Crystal	System	Theory	Remark	⁹¹Zr anisotropic hyperfine coupling constant b (A∥ = a + 2b) [MHz]
m-ZrO2	missing O atom complexed with Ga at the Zr position, charge -2, spin 1/2, on the O site with 3 Zr at a mean 2.09 Å, about C1 symmetry, nucleus: Zr with 7 O at 2.09 to 2.27 Å, 3.36 Å from the atom with the most spin	r2SCAN on HSE06 geometries	hardly checked against measurements for such a metal; the orbital term is left out, and may be large; the isotropic part lacks core polarization; in a test radical the isotropic part was over 25% off the all-electron value	-3.18